{"formula": "monoclinic ZrTeSeCl2", "sg": "#8", "xc": "r2SCAN", "remark": "doubtful: it includes the strain energy of another functional's geometry", "ΔE_mix vs. C2/m ZrSe2Cl2 and C2/m ZrTe2Cl2 [meV/atom]": -6.023}